Relaxed structures from a DFT study of these cases:
- a Si dangling bond (backed by two O and one Si) with added S near the interface of SiO2 on Si(001) (model 2)
- a Si dangling bond (backed by two O and one Si) near the interface of SiO2 on Si(001) (model 2)

They can include metastable forms and reference structures, such as a clean host or a free molecule. Learned potentials proposed many of the starting structures, and made any amorphous part.

A periodic cell (H5O84SSi167, charge -1), relaxed in HSE06:
257
Lattice="12.1738 0 0 0 12.1738 0 0.0833 -0.0539 29.9199" pbc="T T T"
H 12.111 8.16 0.073
Si 9.051 6.928 0.223
Si 7.015 10.728 0.554
Si 4.107 5.256 0.694
O 7.845 7.911 0.701
Si 0.937 0.387 0.823
O 8.611 5.555 0.952
Si 10.048 2.997 1.125
O 3.922 6.81 1.095
Si 11.151 7.741 1.107
H 3.523 1.224 1.212
Si 0.006 4.087 1.248
O 2.055 11.424 1.175
Si 4.913 1.749 1.265
Si 10.914 11.626 1.284
O 3.008 9.109 1.91
Si 7.321 8.838 1.966
Si 6.161 0.043 2.235
Si 1.138 2.328 2.298
Si 8.742 4.59 2.267
Si 4.75 3.763 2.387
Si 3.563 7.662 2.439
Si 9.935 1.137 2.508
Si 12.056 6.067 2.482
Si 11.005 9.642 2.488
Si 2.528 10.567 2.482
Si 5.604 8.017 3.537
Si 6.747 4.28 3.557
Si 9.041 9.195 3.641
Si 4.367 11.504 3.637
Si 7.942 0.66 3.656
Si 2.963 3.011 3.684
Si 1.806 6.689 3.709
Si 10.282 5.466 3.844
Si 0.648 10.225 3.846
Si 11.663 1.814 3.887
Si 6.151 6.14 4.912
Si 3.694 1.179 4.985
Si 7.323 2.485 5.002
Si 2.411 4.854 5.049
Si 4.961 9.732 5.041
Si 8.51 11.002 5.04
Si 9.655 7.361 5.062
Si 0.066 12.113 5.145
Si 10.99 3.661 5.168
Si 1.244 8.439 5.184
Si 4.312 5.496 6.309
Si 1.913 0.584 6.428
Si 5.503 1.846 6.361
Si 9.127 3.045 6.433
Si 7.875 6.72 6.421
Si 11.52 7.904 6.443
Si 3.127 9.111 6.417
Si 6.723 10.382 6.428
Si 10.354 11.555 6.422
Si 0.638 4.299 6.48
Si 4.911 3.683 7.717
Si 3.713 7.287 7.747
Si 6.118 0.04 7.758
Si 9.754 1.213 7.775
Si 1.277 2.438 7.762
Si 8.526 4.889 7.771
Si 12.169 6.11 7.822
Si 7.3 8.551 7.78
Si 10.962 9.743 7.793
Si 2.516 10.945 7.782
Si 7.938 0.614 9.137
Si 11.606 1.842 9.1
Si 3.098 3.068 9.109
Si 6.714 4.272 9.13
Si 1.87 6.732 9.115
Si 5.491 7.935 9.142
Si 9.125 9.149 9.134
Si 0.655 10.355 9.109
Si 4.319 11.599 9.142
Si 10.342 5.495 9.154
Si 0.064 0.024 10.449
Si 3.702 1.251 10.496
Si 7.316 2.43 10.491
Si 10.96 3.649 10.475
Si 2.485 4.899 10.456
Si 6.135 6.119 10.483
Si 9.741 7.346 10.489
Si 1.277 8.553 10.494
Si 4.906 9.776 10.502
Si 8.544 10.971 10.509
Si 1.879 0.603 11.842
Si 9.128 3.05 11.847
Si 0.638 4.292 11.774
Si 4.319 5.497 11.823
Si 11.577 7.987 11.806
Si 10.416 11.617 11.8
Si 5.512 1.83 11.89
Si 7.935 6.758 11.869
Si 3.091 9.188 11.878
Si 6.721 10.364 11.879
Si 1.259 2.465 13.117
Si 12.148 6.123 13.088
Si 9.745 1.212 13.189
Si 4.956 3.7 13.218
Si 8.499 4.896 13.176
Si 3.776 7.342 13.161
Si 11.094 9.855 13.184
Si 7.403 8.598 13.269
Si 2.479 10.99 13.304
Si 6.055 12.149 13.265
Si 1.831 6.782 14.321
Si 11.609 1.872 14.463
Si 3.098 3.026 14.463
Si 10.327 5.5 14.473
Si 9.295 9.33 14.532
Si 7.907 0.575 14.552
Si 5.59 7.915 14.607
Si 6.751 4.325 14.657
Si 0.663 10.422 14.713
Si 4.284 11.497 14.742
Si 2.334 4.917 15.58
Si 9.886 7.433 15.735
Si 10.902 3.645 15.821
Si 3.657 1.275 15.94
Si 7.37 2.422 15.886
Si 1.381 8.465 15.902
Si 12.164 0.191 15.989
Si 8.532 11.035 16.045
Si 5.988 6.093 16.07
Si 4.921 9.583 16.12
O 8.514 7.399 16.58
Si 0.534 4.522 16.969
Si 3.866 5.916 16.964
Si 11.81 7.472 17.066
Si 10.12 0.252 17.215
Si 5.536 1.896 17.225
Si 9.316 2.57 17.205
Si 1.78 0.972 17.325
Si 3.288 8.223 17.314
Si 6.881 9.9 17.406
O 0.073 5.978 17.59
O 6.663 6.375 17.556
Si 7.64 7.661 18.014
O 5.232 3.227 18.107
O 5.978 0.685 18.206
H 2.135 12.03 18.234
O 11.506 8.301 18.423
Si 1.433 3.053 18.521
O 9.1 3.311 18.676
Si 4.231 4.377 18.668
O 2.919 8.417 18.905
O 8.984 7.578 19.02
Si 6.044 11.432 18.989
O 2.854 3.61 19.112
O 9.785 10.07 19.153
Si 10.221 8.536 19.376
Si 10.441 11.533 19.356
O 4.542 11.208 19.587
O 0.399 2.96 19.768
O 12.011 11.527 19.82
O 4.962 5.03 19.938
S 6.248 8.018 19.888
Si 8.849 3.137 20.27
O 7.052 11.582 20.252
O 7.857 1.888 20.506
Si 2.836 8.206 20.515
O 9.63 0.008 20.6
O 2.3 12.025 20.73
Si 5.263 6.402 20.756
O 1.29 7.924 20.899
O 10.794 8.437 20.877
Si 3.647 11.12 20.923
Si 8.101 0.367 20.999
O 10.266 2.829 20.988
O 8.162 4.412 21.005
O 3.769 7.013 21.108
Si 0.723 11.985 21.107
Si 11.857 2.688 21.178
O 3.239 9.597 21.226
O 0.175 1.228 21.655
Si 12.053 7.813 21.662
O 11.687 6.247 21.793
O 6.115 5.805 22.034
O 4.503 11.647 22.187
O 0.093 3.735 22.328
Si 7.242 4.686 22.325
O 0.585 10.918 22.288
H 7.944 0.236 22.45
O 6.578 3.268 22.782
Si 11.961 5.183 22.953
O 12.103 8.564 23.112
Si 12.143 10.127 23.528
O 8.162 5.15 23.593
O 1.079 5.705 23.748
Si 4.542 12.085 23.729
O 4.904 1.477 23.769
O 10.662 10.722 23.814
O 10.745 5.204 24.002
Si 6.047 2.545 24.119
O 3.089 11.803 24.384
Si 9.348 4.731 24.609
O 5.655 11.305 24.589
O 9.453 3.119 24.756
O 0.924 10.349 24.829
O 8.159 10.582 24.793
O 7.242 1.778 24.92
O 5.568 6.296 24.991
O 6.283 8.816 24.986
Si 9.673 11.052 25.043
O 5.395 3.677 25.061
O 3.179 5.194 25.051
Si 1.596 5.367 25.218
O 9.595 0.489 25.265
Si 6.674 10.336 25.348
Si 8.761 1.862 25.481
Si 4.692 5.041 25.503
Si 2.322 10.884 25.455
O 0.932 3.952 25.682
Si 6.002 7.543 25.913
O 3.261 9.645 25.902
O 9.15 5.426 26.07
O 1.224 6.602 26.205
O 10.259 10.144 26.246
O 2.872 2.377 26.572
Si 1.356 2.872 26.813
O 7.329 7.199 26.764
O 2.061 11.698 26.824
O 0.408 1.536 26.869
O 4.809 7.855 26.959
O 6.608 10.522 26.978
O 8.741 2.19 27.062
O 4.698 5.087 27.121
H 3.602 2.597 27.155
Si 8.244 5.981 27.288
Si 3.688 8.951 27.304
O 11.977 8.477 27.518
Si 1.045 7.402 27.598
Si 11.084 9.846 27.587
Si 0.866 0.186 27.672
O 7.277 4.766 27.776
O 11.959 11.18 27.87
O 2.382 8.255 27.953
O 5.407 2.871 28.112
O 1.19 3.645 28.206
Si 5.743 4.463 28.162
O 5.451 0.253 28.313
O 4.382 10.008 28.332
Si 5.791 10.83 28.368
O 9.284 0.138 28.547
O 9.116 6.552 28.537
Si 8.85 1.695 28.575
O 0.868 6.242 28.733
O 9.975 9.764 28.789
Si 5.831 1.632 29.076
O 1.28 0.67 29.165
O 7.425 1.761 29.325
Si 1.291 4.775 29.331
O 9.829 2.642 29.442
O 5.461 5.1 29.608
Si 9.382 11.072 29.619
O 2.845 4.768 29.827

A periodic cell (H5O84SSi167, charge -1), relaxed in HSE06:
257
Lattice="12.1738 0 0 0 12.1738 0 0.0833 -0.0539 29.9199" pbc="T T T"
H 12.102 8.161 0.074
Si 9.044 6.92 0.23
Si 7.01 10.721 0.568
Si 4.099 5.252 0.698
O 7.839 7.903 0.706
Si 0.933 0.382 0.826
O 8.608 5.547 0.959
Si 10.045 2.991 1.137
O 3.921 6.806 1.096
Si 11.147 7.735 1.11
H 3.521 1.217 1.221
O 2.053 11.418 1.172
Si 4.91 1.744 1.272
Si 12.175 4.079 1.256
Si 10.91 11.619 1.286
O 3.009 9.104 1.91
Si 7.319 8.829 1.975
Si 6.16 0.039 2.243
Si 1.139 2.321 2.302
Si 8.741 4.585 2.277
Si 4.75 3.76 2.389
Si 3.562 7.657 2.442
Si 9.937 1.129 2.514
Si 12.058 6.063 2.485
Si 11.004 9.635 2.491
Si 2.527 10.562 2.48
Si 5.602 8.009 3.542
Si 6.746 4.275 3.562
Si 9.042 9.187 3.645
Si 4.365 11.498 3.639
Si 7.945 0.653 3.66
Si 2.963 3.006 3.687
Si 1.808 6.683 3.714
Si 10.285 5.463 3.848
Si 0.649 10.218 3.846
Si 11.665 1.808 3.892
Si 6.152 6.135 4.917
Si 3.698 1.175 4.986
Si 7.33 2.479 5.002
Si 4.961 9.726 5.042
Si 8.513 10.994 5.042
Si 2.412 4.847 5.056
Si 9.659 7.357 5.067
Si 0.07 12.107 5.146
Si 10.997 3.659 5.17
Si 1.247 8.435 5.187
Si 4.314 5.491 6.314
Si 1.918 0.578 6.426
Si 5.512 1.839 6.357
Si 9.134 3.043 6.432
Si 7.878 6.715 6.424
Si 11.525 7.898 6.447
Si 3.129 9.108 6.422
Si 6.725 10.373 6.427
Si 10.359 11.545 6.421
Si 0.642 4.289 6.491
Si 4.926 3.676 7.712
Si 6.122 0.031 7.753
Si 9.762 1.208 7.766
Si 1.285 2.423 7.769
Si 8.532 4.886 7.772
Si 12.177 6.106 7.829
Si 3.716 7.285 7.753
Si 7.304 8.547 7.782
Si 10.969 9.737 7.798
Si 2.52 10.945 7.785
Si 7.945 0.611 9.122
Si 11.611 1.813 9.101
Si 3.118 3.056 9.1
Si 6.722 4.271 9.133
Si 1.876 6.73 9.124
Si 5.497 7.933 9.147
Si 9.131 9.143 9.134
Si 0.663 10.349 9.115
Si 4.324 11.6 9.142
Si 10.348 5.489 9.157
Si 2.521 4.889 10.439
Si 0.059 -0.001 10.474
Si 3.715 1.249 10.505
Si 7.32 2.418 10.479
Si 10.972 3.628 10.456
Si 6.149 6.121 10.489
Si 9.746 7.343 10.494
Si 1.289 8.557 10.507
Si 4.907 9.779 10.499
Si 8.554 10.976 10.495
Si 0.674 4.255 11.724
Si 1.887 0.593 11.844
Si 9.141 3.022 11.82
Si 4.335 5.501 11.831
Si 11.584 7.983 11.812
Si 10.408 11.573 11.834
Si 5.522 1.853 11.902
Si 7.947 6.758 11.881
Si 3.107 9.187 11.895
Si 6.726 10.395 11.85
Si 0.048 6.093 13.011
Si 1.277 2.459 13.11
Si 8.518 4.857 13.143
Si 9.751 1.196 13.191
Si 4.981 3.726 13.244
Si 3.802 7.344 13.183
Si 7.384 8.639 13.237
Si 6.057 -0.013 13.261
Si 11.059 9.806 13.254
Si 2.473 10.988 13.316
Si 10.423 5.427 14.338
Si 1.845 6.77 14.305
Si 11.629 1.851 14.451
Si 3.098 3.063 14.46
Si 7.905 0.583 14.559
Si 5.615 7.953 14.611
Si 9.231 9.263 14.604
Si 6.777 4.395 14.674
Si 0.654 10.411 14.731
Si 4.277 11.539 14.739
Si 2.423 4.967 15.612
Si 9.677 7.198 15.635
Si 10.958 3.641 15.787
Si 3.672 1.326 15.94
Si 7.384 2.46 15.865
Si 1.265 8.408 15.886
Si 12.189 0.2 16.006
Si 6.518 6.346 16.096
O 8.213 6.636 16.067
Si 4.853 9.615 16.098
Si 8.541 11.05 16.071
Si 4.123 5.992 16.799
Si 0.569 4.55 16.952
Si 11.616 7.401 17.006
Si 10.131 0.301 17.219
Si 5.548 1.991 17.221
Si 9.329 2.626 17.177
Si 1.807 1.023 17.339
Si 3.234 8.168 17.258
Si 6.785 10.058 17.41
O 12.158 5.963 17.579
O 6.539 6.786 17.756
O 5.285 3.338 18.085
O 5.936 0.827 18.284
O 11.389 8.308 18.336
H 2.165 12.088 18.256
Si 1.486 3.129 18.523
Si 7.266 8.003 18.538
O 9.093 3.388 18.642
Si 4.274 4.52 18.566
O 8.857 7.754 18.883
O 2.974 8.358 18.883
Si 6.008 11.565 19.016
O 2.907 3.746 19.054
O 9.773 10.153 19.181
Si 10.161 8.607 19.32
Si 10.447 11.61 19.366
O 4.526 11.264 19.617
O 0.495 3.031 19.808
O 5.008 5.195 19.847
O 12.017 11.567 19.829
Si 8.857 3.207 20.236
O 7.049 11.653 20.262
S 6.311 8.184 20.439
O 7.88 1.948 20.477
Si 2.783 8.211 20.483
O 9.64 0.072 20.621
O 1.226 7.939 20.822
O 10.718 8.393 20.814
O 2.292 12.078 20.771
O 10.291 2.923 20.929
Si 5.197 6.412 20.869
Si 3.616 11.139 20.94
Si 8.108 0.439 21.001
O 8.134 4.452 21.007
O 3.704 7.029 21.148
Si 0.711 12.035 21.123
Si 11.876 2.749 21.171
O 3.17 9.614 21.178
Si 11.999 7.818 21.609
O 0.143 1.274 21.653
O 11.661 6.254 21.789
O 6.013 5.713 22.104
O 4.487 11.598 22.219
Si 7.214 4.648 22.343
O 0.564 10.969 22.304
O 0.086 3.761 22.361
H 7.943 0.322 22.453
O 6.601 3.205 22.781
Si 11.935 5.21 22.969
O 12.061 8.592 23.043
Si 12.118 10.139 23.515
O 8.123 5.14 23.604
O 4.891 1.455 23.777
O 1.042 5.749 23.771
O 10.637 10.724 23.815
Si 4.522 12.063 23.754
O 10.705 5.221 24
Si 6.037 2.518 24.128
O 3.063 11.789 24.395
Si 9.32 4.729 24.616
O 5.631 11.294 24.625
O 9.427 3.116 24.751
O 0.904 10.319 24.819
O 8.14 10.581 24.798
O 7.221 1.765 24.955
O 5.38 3.679 25.027
O 3.161 5.192 25.033
O 5.547 6.297 24.997
O 6.269 8.808 25
Si 9.655 11.048 25.05
Si 1.58 5.379 25.226
O 9.58 0.485 25.273
Si 6.662 10.326 25.37
Si 8.749 1.859 25.495
Si 4.672 5.034 25.492
Si 2.292 10.866 25.46
O 0.914 3.963 25.684
Si 5.981 7.537 25.929
O 3.233 9.632 25.917
O 9.127 5.421 26.075
O 1.23 6.609 26.224
O 10.243 10.135 26.247
O 2.857 2.386 26.551
Si 1.342 2.876 26.81
O 7.307 7.19 26.779
O 2.027 11.69 26.821
O 0.392 1.542 26.872
O 4.786 7.847 26.971
O 6.608 10.503 26.999
O 8.75 2.196 27.071
O 4.677 5.066 27.109
H 3.58 2.578 27.153
Si 8.224 5.971 27.299
Si 3.671 8.947 27.322
O 11.966 8.48 27.526
Si 1.034 7.404 27.619
Si 11.066 9.845 27.593
Si 0.843 0.188 27.674
O 7.255 4.752 27.772
O 11.93 11.187 27.871
O 2.367 8.258 27.983
O 5.385 2.857 28.11
O 1.19 3.646 28.206
Si 5.721 4.448 28.157
O 5.452 0.243 28.319
O 4.373 10.007 28.34
Si 5.787 10.82 28.385
O 9.101 6.539 28.544
O 9.267 0.136 28.555
Si 8.844 1.696 28.585
O 0.85 6.237 28.744
O 9.957 9.761 28.792
Si 5.822 1.626 29.08
O 1.268 0.667 29.164
O 7.414 1.773 29.325
Si 1.279 4.77 29.339
O 9.825 2.638 29.453
O 5.443 5.094 29.599
Si 9.37 11.07 29.628
O 2.833 4.768 29.836
